Computed values

Q: What does PBE0 give for orthorhombic perovskite YGaO3?
A: The bandgap calculated with the PBE0 hybrid functional is 6.55 eV.

Task: estimate the PBE0 result for SnAs4O12 (Pbcn).
Answer: bandgap calculated with the PBE0 hybrid functional 4.95 eV

Q: What does PBE0 give for tetragonal NaNdW2O8 (I-4) (remark: 4f levels left out)?
A: The bandgap calculated with the PBE0 hybrid functional is 6.34 eV.